Computed values

Q: What does r2SCAN+rVV10 give for KMg2BiSe (P21/c)?
A: The volume per atom is 29.7 Å³ per atom.